DFT results

Task: estimate the ωB97M-V//ωB97X-D3(BJ) result for gaseous SnH(OMe) (name: hydrido(methoxo)tin) (remark: not checked against measurements).
Answer: vertical ionization energy 9.07 eV, adiabatic ionization energy 8.59 eV, vertical electron affinity 0.71 eV, electron affinity (adiabatic) 0.89 eV and E(neutral) − E(anion) at the anion's equilibrium geometry 1.00 eV